DFT results

transition-state theory on rev-vdW-DF2//r²SCAN+rVV10 gives W(CO)6 adsorbed on a full inhibitor layer of (dimethylamino)trimethylsilane (bound by SiMe3(NMe2) + H* → SiC3H9* + C2H7N; 2.7 per nm²) on a-Al2O3 with a surface OH coverage of 7.2 per nm² (1.11 nm² cell, gas at 10 Pa) (remark: not checked against measurements; one patch of a glass that a learned potential made; the slab has a lower form; with estimated vibrations) a log10 of the equilibrium fractional coverage by the intact molecule, ignoring reactions (250 °C) of -8.3.

r²SCAN+rVV10 predicts that t-HfO2:Ba (P42/nmc) with 3.12% Ba on the cation sublattice and 1.56% charge-compensating V_O on the O sublattice (clamped to the polar phase's (111) plane at -3% biaxial strain, in its own lowest orientation, one quasi-random Hf31BaO63 cell) (remark: the tetragonal cell is distorted, and is tetragonal only on average) has a density of 10.545 g/cm³ and an effective polar phonon frequency of 275 cm-1.

HSE06-D3(BJ)//r²SCAN+rVV10 predicts that the reaction H* + H* → H2(g) (recombinative desorption) at neighbouring atoms of two dimers in one row (Si-H and Si-H) on otherwise pristine Si(001)-2×1 surface except for one Ga atom located just underneath the site (2.36 nm² cell) (remark: not checked against measurements; a bare dimer is flat rather than buckled in some state) has a reaction energy (to the adsorbed products, before desorption) of 2.04 eV.

r²SCAN+rVV10 on r²SCAN geometries predicts that K interstitial in a-Ga2O3 (charge +1, Fermi level at mid-gap, mean over cells' lowest sites) (remark: not checked against measurements; a learned potential made the glass) has a solution energy (against bulk K) of -3.40 eV and a solution energy (against a free K atom) of -4.32 eV.